Simulation summary

Crystal	Case	Theory	Remark	Si 2p BE shift (zero at the mean line inside defect-free Si) [eV]
SiO2-on-silicon system with (001) substrate orientation	Si atom (bonded to 1 H at 1.48 Å and 3 Si at 2.31 to 2.35 Å; bonded to the added H; 2.0 Å into the Si from the interface) at N on Si's site with added H (charge 0; 3.5 Å into the Si from the interface) in a stack	r2SCAN ΔSCF on HSE06 geometries	atoms' shifts narrowly missed their lab check; one small model of the interface; the frozen core made Si's shifts 12% too large in test molecules	-0.09